Compound & Symmetry & System & Method & Result \\
\hline
Mg2Y2LuIn & P-3m1 & -1.5% biaxial strain in the (0001) plane & r2SCAN & N(E) within ~0.2 eV of E$_F$ 0.710 states/eV per atom; strain energy per atom 5.330 meV atom⁻¹; half-trace of the in-plane stress tensor (compression negative) -2.241 GPa \\
Zr$_2$N$_2$Te & P6$_3$/mmc, #194 & at 5 GPa & WC & N(E) within ~0.2 eV of E$_F$ 0.104 states/eV per atom \\